DFT results

Task: estimate the HSE06@PBE result for a (0 1 0) slab of monoclinic ordered In0.5Al0.5P0.5As0.5 (Cc) (d_slab = 12.2 Å).
Answer: theoretical bandgap energy 1.84 eV

Q: What does DFT-PBEsol give for a (1 0 1) slab of tetragonal CuBi2 (I4/mcm) (d_slab = 6.6 Å) (remark: doubtful)?
A: The average DOS within approximately ±0.2 eV of the Fermi level is 0.343 states/eV per atom.